Simulation summary

Y2CoPtO6 (P21/c) by r²SCAN+U and HSE06 → electronic permittivity 5.17, ionic permittivity 10.3, refractive index 2.27, birefringence 0.061, reflectance below the gap 0.151, electronic polarisability 16.1 Å³ per formula unit
PtGeSeS2 (C2/m) by r²SCAN and r²SCAN+rVV10 → electronic permittivity 7.35, ionic permittivity 0.99, refractive index 2.71, birefringence 0.567, reflectance below the gap 0.212, electronic polarisability 18.3 Å³ per formula unit
In6IrO12 (R-3) by r²SCAN and HSE06 → electronic permittivity 5.62, ionic permittivity 18.2, refractive index 2.37, birefringence 0.150, reflectance below the gap 0.165, electronic polarisability 33.7 Å³ per formula unit
EuTmCuS3 (Cmcm) by HSE06 → electronic permittivity 6.27, refractive index 2.50, birefringence 0.113, reflectance below the gap 0.184, electronic polarisability 18.9 Å³ per formula unit
SrGeS2 (Pm) by r2SCAN → electronic permittivity 7.92, ionic permittivity 14.9, refractive index 2.81, birefringence 0.649, reflectance below the gap 0.226, electronic polarisability 15.7 Å³ per formula unit
Tm(SeO3)F (P21/c) by HSE06 → electronic permittivity 3.27, refractive index 1.81, birefringence 0.148, reflectance below the gap 0.083, electronic polarisability 7.98 Å³ per formula unit
Pt2SeS (P-4m2) by r2SCAN → electronic permittivity 13.5, ionic permittivity 1.34, refractive index 3.68, birefringence 0.825, reflectance below the gap 0.328, electronic polarisability 15.5 Å³ per formula unit
Mg5Se4S (Immm) by HSE06 → electronic permittivity 5.64, refractive index 2.37, birefringence 0.003, reflectance below the gap 0.166, electronic polarisability 28.9 Å³ per formula unit
Al2CO (I-42d) by r2SCAN → electronic permittivity 5.07, ionic permittivity 5.67, refractive index 2.25, birefringence 0.039, reflectance below the gap 0.148, electronic polarisability 6.14 Å³ per formula unit; vs expt.: Al2CO (hexagonal, P63mc): refractive index 2.11 (at 589 nm, in the basal plane)
NbTeS4 (P-1) by r²SCAN and r²SCAN+rVV10 → electronic permittivity 11.0, ionic permittivity 2.98, refractive index 3.32, birefringence 1.523, reflectance below the gap 0.289, electronic polarisability 26.4 Å³ per formula unit
Nd3WO6(BO3) (P63) by r2SCAN → electronic permittivity 4.15, ionic permittivity 10.4, refractive index 2.04, birefringence 0.019, reflectance below the gap 0.117, electronic polarisability 22.2 Å³ per formula unit
BaCaCrF7 (P2/c) by HSE06 → electronic permittivity 2.31, refractive index 1.52, birefringence 0.021, reflectance below the gap 0.043, electronic polarisability 10.1 Å³ per formula unit
Ca5Al2Si3O14 (C2/c) by r2SCAN → electronic permittivity 3.27, ionic permittivity 12.2, refractive index 1.81, birefringence 0.015, reflectance below the gap 0.083, electronic polarisability 25.7 Å³ per formula unit
CrV(PO4)2F2 (P-1) by HSE06 → electronic permittivity 4.10, refractive index 2.02, birefringence 0.450, reflectance below the gap 0.115, electronic polarisability 19.8 Å³ per formula unit
SrCu2O2 (I41/amd) by r2SCAN → electronic permittivity 5.56, ionic permittivity 7.99, refractive index 2.36, birefringence 0.071, reflectance below the gap 0.164, electronic polarisability 10.5 Å³ per formula unit
Ba3CaO4 (Amm2) by HSE06 → electronic permittivity 3.58, refractive index 1.89, birefringence 0.018, reflectance below the gap 0.095, electronic polarisability 17.7 Å³ per formula unit